* Fm-3m HfB12(110) on F-43m CdSe(110): r2SCAN+rVV10 (remark: this method failed a lab check: work of separation) work per unit area to separate the interface into two free surfaces 1.39 J/m²
* MgSc₂S₄ (110) covered by AlP (110): r2SCAN+rVV10 work per unit area to separate the interface into two free surfaces 0.81 J/m², d_min (film–substrate) 2.30 Å, interface dipole (ID) 0.63 eV
* YScO₃ (001) covered by tetragonal BaTiO₃ (110): r2SCAN+rVV10 work per unit area to separate the interface into two free surfaces 2.72 J/m², d_min (film–substrate) 2.05 Å, interface dipole (ID) -0.25 eV
* Ag₂F (101̄0) covered by Bi (011̄2): r2SCAN+rVV10 work per unit area to separate the interface into two free surfaces 0.91 J/m², d_min (film–substrate) 2.71 Å, contact potential -0.98 eV